DFT results

PBEsol ΔSCF on HSE06 geometries run on amorphous Al2O3 on amorphous SiO2, O atom (bonded to 4 Al at 1.75 to 2.28 Å; 2.1 Å from the defect's centre; 5.5 Å into the amorphous Al2O3 from the interface) at an O vacancy (charge +2; 4.4 Å into the amorphous Al2O3 from the interface) in a stack (remark: atoms' shifts narrowly missed their lab check; one small model of the interface; includes a wider rearrangement of the stack) finished: ΔEB^final(O 1s), screening term only, vs. the same atom without the defect = -0.40 eV
r2SCAN ΔSCF on r2SCAN+rVV10 geometries run on hydroxylated wurtzite ZnO(0001) with a bridging OH density of 5.6 × 10¹⁴ cm⁻², surface O atom (bonded to H and 2 Zn; accepting an H bond from O, donating an H bond to O; 0.2 Å above the adsorbate-free surface's top heavy atom; one of 2 alike) beside intact adsorbed EtOH, coverage 0.92 per nm² (remark: the slab has an unscreened polarization field; at best metastable, as a reacted form is lower; a bond of the surface opens) finished: final-state component of the O 1s CLS (referenced to the substrate line) = 0.93 eV
PBEsol ΔSCF on HSE06 geometries run on a-Al2O3-coated a-InGaZnO4, O atom (bonded to 1 Ga at 1.87 Å, 2 Zn at 2.04 to 2.17 Å and 1 In at 2.17 Å; 3.5 Å from the defect's centre; 4.1 Å into the amorphous InGaZnO4 from the interface) at interstitial H (charge +1; 4.7 Å into the amorphous InGaZnO4 from the interface) in a stack (remark: atoms' shifts narrowly missed their lab check; one small model of the interface; includes a wider rearrangement of the stack) finished: final-state contribution to the O 1s core-level shift relative to the mean line inside defect-free amorphous InGaZnO4 = 0.03 eV
PBEsol ΔSCF on HSE06 geometries run on orthorhombic Hf0.5Zr0.5O2(100) on amorphous SiO2, O atom (bonded to 1 Si at 1.61 Å, 1 Zr at 2.07 Å and 1 Hf at 2.46 Å; 0.5 Å from the defect's centre; 0.1 Å into the orthorhombic Hf0.5Zr0.5O2 from the interface) at an O vacancy (charge +2; 0.3 Å into the orthorhombic Hf0.5Zr0.5O2 from the interface) in a stack (remark: atoms' shifts narrowly missed their lab check; one small model of the interface; the alloy is an ordered stand-in; includes a wider rearrangement of the stack; atoms move off their sites; the defect has rebonded away from its first site) finished: final-state (screening) component of the O 1s binding-energy shift with respect to the mean peak position inside the orthorhombic Hf0.5Zr0.5O2 without the defect = 0.69 eV
PBEsol ΔSCF on HSE06 geometries run on monoclinic HfO2(001) on amorphous SiO2, O atom (bonded to 3 Si at 1.77 to 1.81 Å; 4.0 Å from the defect's centre; 4.0 Å into the amorphous SiO2 from the interface) at an O vacancy (charge +2; 3.5 Å into the amorphous SiO2 from the interface) in a stack (remark: atoms' shifts narrowly missed their lab check; one small model of the interface; includes a wider rearrangement of the stack; atoms move off their sites) finished: ΔEB^final(O 1s), screening term only, vs. the same atom without the defect = -0.28 eV
PBEsol ΔSCF on HSE06 geometries run on a-ZrO2-coated a-Al2O3, O atom (bonded to 4 Al at 1.80 to 2.04 Å; 4.4 Å from the defect's centre; 4.1 Å into the amorphous Al2O3 from the interface) at an O vacancy (charge +2; 3.1 Å into the amorphous Al2O3 from the interface) in a stack (remark: atoms' shifts narrowly missed their lab check; one small model of the interface; includes a wider rearrangement of the stack; atoms move off their sites; the defect has rebonded away from its first site) finished: ΔEB^final(O 1s), screening term only, vs. the same atom without the defect = -0.18 eV
PBEsol ΔSCF on HSE06 geometries run on amorphous SiO2 on amorphous InGaZnO4, O atom (bonded to 2 Si at 1.67 to 1.68 Å and 1 In at 2.34 Å; 5.4 Å from the defect's centre; 2.9 Å into the amorphous SiO2 from the interface) at an O vacancy (charge +2; 1.3 Å into the amorphous InGaZnO4 from the interface) in a stack (remark: atoms' shifts narrowly missed their lab check; one small model of the interface; includes a wider rearrangement of the stack; atoms move off their sites) finished: ΔEB^final(O 1s), screening term only, vs. the same atom without the defect = -0.46 eV
PBEsol ΔSCF on HSE06 geometries run on bixbyite-In2O3(001)/a-Al2O3 heterostructure, O atom (bonded to 2 Al at 1.77 to 1.79 Å and 2 In at 2.23 to 2.46 Å; 4.4 Å from the defect's centre; at the interface) at an O vacancy (charge +2; 1.2 Å into the amorphous Al2O3 from the interface) in a stack (remark: atoms' shifts narrowly missed their lab check; one small model of the interface) finished: ΔEB^final(O 1s), screening term only, vs. the same atom without the defect = 0.22 eV